## α-cristobalite SiO2(101) with 4.9 single silanols per nm², Ti atom (in Cl3H2HfO3Ti; bonded to 2 O and 3 Cl) of the adsorbed product of the step Hf-O-H* + TiCl4 → Hf-O-TiCl3* + HCl (earlier: HfCl4 binds at O-H and loses Cl as HCl, then H2O replaces the grafted group's Cl with OH, releasing HCl (three times)), coverage 0.61 per nm²
r²SCAN+rVV10 results
remark: the product may have lower forms
length of the shortest titanium–oxygen bond: 1.78 Å
largest bond length d(Ti–O): 2.15 Å
length of the shortest titanium–chlorine bond: 2.20 Å
largest bond length d(Ti–Cl): 2.29 Å
z − z(top heavy atom of the adsorbate-free surface): 2.5 Å